[r2SCAN] Ti₂MoNi (P4/mmm, No. 123): volume = 14.6 Å³/atom
[SevenNet-l3i5 (machine-learned potential)] Al₂SiSe (I4̄2d, No. 122): volume = 24.1 Å³/atom